Computed values

| Formula | Symmetry | System | Theory | Result |
|---|---|---|---|---|
| Au6 In5 | C2/m | uniaxial strain ∥ [100]: -3% | r2SCAN | distance from Au to its farthest first-shell neighbor 3.668 Å; average strain perpendicular to the loading direction 1.388 % |
| Au1 La1 O2 | Pnnm | - | HSE06 | distance from Au to its farthest first-shell neighbor 2.000 Å |
| Au2 V1 | Cmcm | uniaxial strain ∥ [100]: -1.5% | PBEsol | distance from Au to its farthest first-shell neighbor 2.795 Å; average strain perpendicular to the loading direction 0.549 % |
| ZrAu3 | Pmmn | +1.5% biaxial strain in the (010) plane | r2SCAN | distance from Au to its farthest first-shell neighbor 3.046 Å; lattice strain perpendicular to the (010) planes -1.808 % |